formula; space group; case; functional; remark; result
NaCoOTe (11-20); R3m; slab thickness = 9.8 Å; r2SCAN; doubtful: the cells may differ in a second way, such as a distortion that only some of them made, so their differences needn't come from the stated change; E_vac − E_CBM 3.86 eV
Heusler FeCo₂Ge; Fm-3m; neutral vacant Ge site (Va(Ge)), vs. pure elements, 32 atoms/cell; PET-OMat-S (machine-learned potential); -; formation energy 1.91 eV
PtSSe; P21/m; sheet, 3 layers; rev-vdW-DF2; -; calculated bandgap energy 0.23 eV
ZnTlGaO₄; R3m; neutral vacant Tl site (Va(Tl)), vs. pure elements, 28 atoms/cell; RPBE; -; formation energy 5.77 eV
In₆Sn (100); C2/m; slab thickness = 11.2 Å; PBE; -; electron work function 3.94 eV
RuNiAl2; P4/mmm; -; PET-OMat-S (machine-learned potential); without LO-TO splitting; highest-frequency Γ mode without LO–TO splitting 379 1/cm
ordered InP₀.₇₅As₀.₂₅; Cm; -; r2SCAN; -; directional harmonic mean hole mass ⟨1/mh*⟩⁻¹ 0.163 m_0
CuAu-type In₀.₅Ga₀.₅As; -; Si at the Ga position (Si(Ga)), substitution level 1/8; revPBE+D3(BJ); -; calculated energy gap between occupied and unoccupied states 0.000 eV
In₂Al₄N₅P; P3m1; -; LDA; -; DOS near EF (about ±0.4 eV) 0.045 states/eV per atom
HfSn₃S₄Se₄; Pm; freestanding sheet, 2 monolayers; GLLB-SC; -; calculated bandgap energy 0.88 eV
CsGaS2-mC16; C2/c; (001) surface, 11.0 Å film; HSE06@PBE; -; E_vac − E_CBM 2.23 eV
TaS2; -; In substituting for Ta in a sheet, 8.33% In; PBE; -; "vertical height h between the lowest and highest atoms 3.062 Å; doped-site bond distance d_avg, averaged over the 6 nearest neighbours 2.597 Å; relative change in area per atom 2.961 %"